compound & system & method & remark & mean electrostatic potential at layer 2's atoms minus layer 1's (from the bottom) [mV] & mean electrostatic potential at layer 3's atoms minus layer 2's (from the bottom) [mV] & mean electrostatic potential at layer 4's atoms minus layer 3's (from the bottom) [mV] & mean electrostatic potential at layer 5's atoms minus layer 4's (from the bottom) [mV] & mean electrostatic potential at layer 6's atoms minus layer 5's (from the bottom) [mV] \\
\hline
a 6-layer stack of BN in Ab Bc Ca Ab Bc Ab stacking & sites lettered from the bottom, anions in capitals & optB86b-vdW & not checked against measurements & 163.2 & 147.4 & 146.3 & 138.6 & -156.9 \\